Computed values

## GaNbO4 (F-43m)
PBEsol results
energy of formation: -2.3 eV per atom

## Ag3BiS4 (C2/m)
MACE-MPA-0 (machine-learned potential) results
energy of formation: -0.1 eV per atom

## Na2PbOTe (P4/mmm)
vdW-DF2 results
energy of formation: -1.2 eV per atom

## Zr2S3Se (Pm)
vdW-DF3-opt1 results
energy of formation: -1.6 eV per atom

## SrPdO3 (Cmcm)
LDA results
energy of formation: -1.8 eV per atom

## Sc2Pd2HgAu (Amm2)
PBEsol results
energy of formation: -0.8 eV per atom

## YTiInGa (F-43m)
PBEsol results
remark: not the ground state
energy of formation: -0.3 eV per atom

## Li2ThGeSeS3 (Pm)
revTPSS results
remark: doubtful: it includes the strain energy of another functional's geometry
energy of formation: -1.3 eV per atom

## Ti4As5 (I4/m)
PET-OMat-S (machine-learned potential) results
energy of formation: -0.7 eV per atom

## MgPt2Al (P4/mmm)
BEEF-vdW results
energy of formation: -0.9 eV per atom

## SnGe3Se3Te (Pm)
LDA results
remark: doubtful: it includes the strain energy of another functional's geometry
energy of formation: -0.2 eV per atom

## BeHg3S4 (P-43m)
PET-OMAD-S (machine-learned potential) results
energy of formation: -0.4 eV per atom

## Ti8Mo2CoNi (I4/mmm)
r²SCAN results
energy of formation: -0.1 eV per atom

## Ni2GeO6 (C2/m)
LDA results
remark: doubtful: it includes the strain energy of another functional's geometry
energy of formation: -1.3 eV per atom

## Mg2Pd3Sn2 (R3m)
r²SCAN+D3(BJ) results
energy of formation: -0.7 eV per atom

## Ti2RhPtZn2 (P-6m2)
HSE06 results
energy of formation: -0.7 eV per atom